Simulation summary

[GFN1-xTB (tight binding)] rhombohedral ordered Si0.5Ge0.5 in R-3m, #166: mean atomic volume = 23.0 Å3/atom
[PBE] orthorhombic Sn2HfTiO6 in Pmm2, #25, on the lattice of Pb2HfTiO6: wavenumber of the lowest-lying optical phonon at the Brillouin zone centre (negative if imaginary) = -76.35 cm⁻¹, ε∞ (isotropic average) = 6.519
[PET-OMAD-S (machine-learned potential)] rhombohedral TaVWC2 in R3m, #160: ΔHf = -0.44 eV atom⁻¹
[PBEsol] trigonal ordered Si0.5Ge0.25Sn0.25 in P3m1, #156, -2.25% uniaxial strain along [1-100]: avg. transverse strain εT = 0.621 %
[PBE] SnWO5 in Pm, +3.6% shear strain between [100] and [010] (remark: doubtful: the cells may differ in a second way, such as a distortion that only some of them made, so their differences needn't come from the stated change): directional harmonic mean hole mass ⟨1/mh*⟩⁻¹ = 2.250 m₀, elastic strain energy = 1.310 meV atom⁻¹
[PBE+D3] orthorhombic ordered Ga0.75Al0.25P in Amm2, #38, at 6 GPa: computed VBM–CBM gap = 1.54 eV
[vdW-DF-cx] orthorhombic Cs3Cl2Br in Immm, #71, -3.6% uniaxial strain along [100], other dimensions held: electron band mass = 0.38 m₀
[PBEsol] tetragonal Ti4Nb3Al9 in P4/mmm, #123, -3% biaxial strain in the (001) plane, other dimensions held (remark: doubtful): elastic strain energy = 30.40 meV atom⁻¹
[PBE] HfTiSe4 in P21/m, P21/m order with 25% unlike pairs: energy relative to the P21/m ordering with 50% unlike pairs = -5.303 meV atom⁻¹
[r2SCAN] Zn5STe4 in R3m: ΔHf = -0.60 eV atom⁻¹
[PBE] orthorhombic titanium orthosilicate in Cmmm, #65: bulk elastic modulus = 236 GPa
[PBEsol] CsCl-type InRh: a = 3.190 Å, density = 11.13 g/cm³, average distance from each atom to its closest neighbor = 2.763 Å; vs observed: a = 3.2 Å (CsCl type (B2))